With DFT-HSE06, we obtain for AuAg (Fd-3m) (remark: doubtful) a density of states within about 0.2 eV of the Fermi level of 0.262 states/eV per atom.